DFT results

compound & space group & system & functional & result \\
\hline
MnFe$_{3}$PtNi$_{3}$ & Imm2 & - & GGA-PBEsol & mean atomic volume 11.5 Å³/atom \\
HfZr$_{2}$S$_{6}$ & C2/m & - & HSE12s & computed energy gap 1.70 eV \\
Co$_{2}$PtNiSi$_{2}$ & P-4m2 & - & rSCAN & mean atomic volume 12.8 Å³/atom \\
Zr$_{3}$Ta$_{4}$C$_{7}$ & R3m & -4.5% biaxial (0001) strain at constant perpendicular cell length & r²SCAN & average nearest-neighbor distance 2.198 angstrom; minimum first-shell distance around C 2.172 angstrom; maximum first-shell bond length around carbon 2.274 angstrom \\